Simulation summary

crystal	space group	case	theory	remark	result
zinc-blende GaP	F-43m	Ir on Ga's site, in its lowest form at each charge	HSE	the spin is unsure; not checked against measurements	transition level above valence band (+1/0) 0.65 eV; pressure coefficient of the transition level's height above the valence band (+1/0) -16 meV/GPa; pressure coefficient of the transition level's depth below the conduction band (+1/0) -4 meV/GPa
O at an interstitial site near the interface between (112̄0)-oriented 4H-SiC and its SiO₂ overlayer	-	7.4 Å into the 4H-SiC from interface 2, bonded to 1 C + 2 Si at charge +2, bonded to 4 Si at charge -2, Fermi level at the VBM of 4H-SiC, against O2 molecules	r²SCAN	one site in one model; its depth differs with its charge; not checked against measurements	formation energy (charge -2) 5.16 eV
unsaturated bond on a Si atom bonded to three other Si atoms, close to the interface of HfSiO₄ on Si(001)	-	0.6 Å into the Si from interface 1, the upper (001) face of Si against HfSiO4, total charge 0, reaction: Si• + HF → Si-F + H	LC-ωPBE	one path at one site in one model; the released atom ends up bonded, not free; the climb out of an intermediate well exceeds this barrier; more than one step, with one saddle converged; not checked against measurements	reverse barrier 0.54 eV
ditantalum nitride	No. 162	vacancy-mediated migration of antimony, substitutional on the Ta site, paired with a Ta vacancy, chemical potentials limited by the elemental phases or spontaneous vacancy formation, competing compounds neglected	r²SCAN	this method missed its lab check; diffusion in real samples may be far faster	activation energy of diffusion with equilibrium vacancies (Ta-rich) 5.41 eV; activation energy of diffusion with equilibrium vacancies (N-rich) 3.86 eV
monoclinic P21/c HfO₂ co-doped with Sr (3.12%) and W (3.12%) on the cation sublattice	-	0 GPa, Hf₃₀SrWO₆₄ quasirandom supercell, single configuration	GGA-PBEsol	not checked against measurements	energy relative to the polar Pca21 phase -51.0 meV per formula unit
elementary step cyclo[C(CHCH)CCCHCH]* ⟶ CHCHCCHCHCC* on the Al-terminated (100) facet of NiAl	-	-	harmonic transition-state theory on optB88-vdW//rev-vdW-DF2	the same calculation in rev-vdW-DF2 missed its lab check on barriers	log10 of the forward rate constant in s⁻¹ (200 °C) -6.1; log10 of the forward rate constant in s⁻¹ (300 °C) -2.8; log10 of the forward rate constant in s⁻¹ (400 °C) -0.4; log10 of the backward rate constant in s⁻¹ (300 °C) 0.3
3C-silicon carbide	No. 216	V_Si-N_C, 3C phase, defect charge -1, total spin 1, near-C3v symmetry	r²SCAN on HSE06 geometries	such values missed their lab check; not corrected for spin contamination	zero-field splitting D (spin-spin part only) 2067 MHz; size of the zero-field splitting E (spin-spin part only) 0.00 MHz
o-hafnium oxide	No. 29	Mg_Hf-La_Hf, charge 0, spin 1/2, about C1 symmetry, nucleus: La with 8 O at 2.19 to 2.99 Å, part of the defect, 4.04 Å from the atom with the most spin	HSE	the electron may be partly the host's own; the isotropic part lacks core polarization	principal ¹³⁹La hyperfine value (smallest in size) -0.60 MHz; principal ¹³⁹La hyperfine value (middle in size) -0.86 MHz; principal ¹³⁹La hyperfine value (largest in size) 2.91 MHz
SiI₂CH₃(ads) → SiICH₃(ads) + I(ads) on Si-terminated Mo₅Si₃(110)	-	-	harmonic transition-state theory on RPBE//rev-vdW-DF2	-	log10 of the forward rate constant in s⁻¹ (200 °C) 10.0; log10 of the forward rate constant in s⁻¹ (300 °C) 10.4; log10 of the forward rate constant in s⁻¹ (400 °C) 10.8; log10 of the backward rate constant in s⁻¹ (300 °C, per site at unit coverages) 0.4
Na segregant at the coincidence interface between Cu(111) and β-Si₃N₄(0001)	-	1 solute per 0.50 nm², 9:1 surface unit cell match, twist angle 0°, Si₃N₄ strain -0.3% and -0.3%	GGA-PBEsol	not checked against measurements; an idealized interface, with no sites tried inside the Si3N4	segregation energy from a substitutional site in bulk Cu (negative if bound) (most stable site) -1.25 eV
AlTa₂C	No. 194	Pt_Ta defect	PBEsol on r²SCAN geometries	not checked against measurements	solution energy (against bulk Pt and bulk Ta) 1.99 eV
In-Ga-Zn oxide (amorphous, 2:3:1 metal atomic ratio)	-	In atom (bonded to 4 O; 3.57 Å from the defect) at interstitial H (charge +1; as a hydroxyl; nearest metals Ga at 2.4 Å, Ga at 2.5 Å, Ga at 3.2 Å, Ga at 3.2 Å and In at 3.5 Å)	r²SCAN	such values missed their lab check, which had only other elements; a learned potential made the glass; includes a lasting rearrangement of the glass; the sign means little, as η is near 1	quadrupole coupling C_Q of ¹¹⁵In 201 MHz; field-gradient asymmetry η 0.98